Simulation summary

When the ligand transfer Cl* + Zn(C2H5)2 → C2H5* + ZnCl(C2H5), which hands C2H5 to a top La atom (originally bonded to 8 Cl) on LaCl3 surface with (10-10) orientation (1.96 nm² cell) is calculated with r2SCAN+rVV10, the Bader charge of the reacting La atom at the transition state is 2.06 e, the Bader charge of the reacting Cl atom at the transition state is -0.73 e, the Bader charge of the reacting Zn atom at the transition state is 0.94 e and the Bader charge of the reacting C atom at the transition state is -0.41 e.